Task: estimate the DD-RSH-CAM result for the point defect Pd(Al) in Al₈SbAs₇ (F-43m, No. 216) (ordered alloy, 16e, local environment 3As+1Sb, average bond 2.49 Å).
Answer: most positive stable charge state 1 e

Q: What does r²SCAN with HSE06 band edges give for the point defect Feᵢ in hafnium(IV) silicate (I4₁/amd, No. 141) (remark: a lower state may be missing; a charge may not be stable; the carriers may be the host's own)?
A: The most positive stable charge state is 4 e.